Calculated properties

Q: What does PET-MAD-S 1.6 (machine-learned potential) give for a free-standing 2D crystal of WSSe?
A: The mean 2D Young's modulus is 125.2 N/m.

Q: What does DFT (PBEsol) give for Fe6AlAsN2 (I-42m)?
A: The density of states within about 0.2 eV of the Fermi energy is 0.657 states/eV per atom, the DOS spin polarization near EF is 18.31 % and the largest local spin magnetic moment μ_spin is 1.379 μB.

Task: estimate the rSCAN result for AlB2 (P6/mmm).
Answer: density of states within about 0.2 eV of the Fermi energy 0.117 states/eV per atom

Q: What does PET-OMat-S (machine-learned potential) give for SbVC2 (P6_3mc)?
A: The formation energy per atom is 0.79 eV/atom.